HSE06 hybrid DFT run on Ge vacancy near the interface of pseudomorphic Si0.5Ge0.5 on Si(001), Si0.5Ge0.5 side of interface 1, d = 7.7 Å, NN = 3 Ge + 1 Si (remark: one site in one model; one charge is only metastable; a nearby site is lower; a lower state of another sort isn't counted; this method missed its lab check) finished: vertical level above valence band of Si0.5Ge0.5 (charge +1 to 0) = -0.21 eV, relaxation energy after the vertical transition (charge +1 to 0) = 0.18 eV, mass-weighted displacement ΔQ between the charge states (+1/0) = 4.3 amu^½ Å